The point defect Sn$_{Ga}$ in Y$_{3}$GaS$_{6}$ (space group Cmc2$_{1}$) (1 in 4) was studied in TM (remark: doubtful: it includes the strain energy of another functional's geometry), where its ΔE$_{sub}$ equals 1.59 eV.
The (100) facet of BaMgIn$_{3}$ (space group I-4m2) (4.8 Å film) was studied in mTASK, where its electronic DOS in a window of about ±0.2 eV centered on the Fermi energy equals 0.290 states/eV per atom.
The point defect Pd$_{Cu}$ (next to 3 Co, 6 Cu and 3 Ru) in Ru$_{3}$Co$_{7}$Cu$_{4}$ (space group P3m1) (25% Pd) was studied in GGA-PBEsol, where its electronic DOS in a window of about ±0.4 eV centered on the Fermi energy equals 0.984 states/eV per atom, its spin polarization around the Fermi energy equals -29.31 %, its total spin moment m$_{s}$ of the cell equals 10.78 μB and its largest on-site spin moment equals 1.762 μB.
Within GGA-PBEsol, the point defect Co$_{Fe}$ in FeAl$_{3}$Si$_{2}$ (space group I4cm) (1 in 4) is found to have an electronic DOS in a window of about ±0.4 eV centered on the Fermi energy of 0.248 states/eV per atom.
A (10-10)-oriented film of HfZr$_{2}$C$_{3}$ (about 11 Å thick ({211} on the underlying cubic axes), with Si for the outermost C) was studied in HSE06 hybrid DFT, where its WF equals 4.20 eV.
Hg$_{3}$Se$_{2}$Te (space group P31m) was studied in MACE-MPA-0 (machine-learned potential), where its atomic volume equals 33.0 Å³ per atom.
Within M06, Y$_{2}$Sc$_{2}$GaN$_{5}$ (space group R3m) is found to have a calculated largest energy gap near the Fermi level of 2.110 eV and a calculated occupied-unoccupied gap of 2.110 eV.
Y$_{2}$PtAl$_{6}$Ge$_{4}$ (space group R-3m) was studied in r²SCAN+SOC, where its electronic DOS in a window of about ±0.4 eV centered on the Fermi energy equals 0.215 states/eV per atom.
The (110) facet of V$_{3}$Cr$_{5}$ (space group P4/mmm) (10.1 Å film) was studied in DFT-LDA, where its calculated bandgap energy equals 0.00 eV.
Sc$_{6}$Au$_{5}$Ga (space group C2/m) was studied in GGA-PBEsol, where its electronic DOS in a window of about ±0.4 eV centered on the Fermi energy equals 0.799 states/eV per atom.
ordered Sn$_{0.25}$Ge$_{0.5}$Si$_{0.25}$O$_{2}$ (space group P2/m) was studied in MACE-MPA-0+D3(BJ) (machine-learned potential), where its bulk elastic modulus equals 223 GPa.
The point defect Cd$_{Li}$ in α-Li$_{2}$O (1 in 32) was studied in rev-vdW-DF2, where its total spin moment m$_{s}$ of the cell equals 0.998 μB and its largest on-site spin moment equals 0.184 μB.
Within r2SCAN meta-GGA, the point defect In$_{Ru}$ (14-fold site) in Ru$_{2}$PtNiAl$_{4}$ (space group P4mm) (1 in 8) is found to have a ΔE$_{sub}$ of 1.82 eV.
Cs$_{2}$Li$_{2}$TiSe$_{4}$ (space group C222) was studied in GGA-PBEsol, where its enthalpy of formation equals -1.29 eV per atom.
The point defect W$_{Te}^{0}$ in ordered W$_{0.25}$Mo$_{0.75}$Se$_{1.5}$Te$_{0.5}$ (space group Imm2) (24-atom cell) was studied in r2SCAN meta-GGA, where its calculated occupied-unoccupied gap equals 0.000 eV.
The point defect Cl$_{S}$ (4-fold site) in SnS (space group Amm2) (1 in 12) was studied in rVV10, where its electronic DOS in a window of about ±0.4 eV centered on the Fermi energy equals 0.169 states/eV per atom.